Calculated properties

- Ba3SiO (C2/c, monoclinic): r2SCAN+rVV10 magnetic moment per atom 0.00 μ_B/atom
- Zr4Cd2GaN2 (R3m): DFT (r2SCAN) magnetic moment per atom 0.00 μ_B/atom
- TiNi4O6 (Fddd, orthorhombic): r2SCAN+U magnetic moment per atom 0.00 μ_B/atom
- Ga3NiYCa (Pmmn, orthorhombic): DFT (r2SCAN) magnetic moment per atom 0.00 μ_B/atom